Computed values

hydroxylated m-HfO₂(1̄11) with terminal and bridging OH coverages of 2.3 and 2.3 nm⁻², reacted GeCl4 (split into Cl3Ge (on Hf and O) and Cl (on Hf)), coverage 0.76 per nm² by r²SCAN on r²SCAN+rVV10 geometries (remark: other products may be lower) -> shift of the vacuum level by the adsorbate (relative to the adsorbate-free surface) 0.73 eV
adsorbate-free wurtzite-type ZnO(101̄0), adsorbed product of the step MeOH → OMe* + H* (MeOH dissociates at a bond to H), coverage 0.75 per nm² by r²SCAN on r²SCAN+rVV10 geometries (remark: the product may have lower forms) -> shift of the vacuum level by the adsorbate (relative to the adsorbate-free surface) -0.30 eV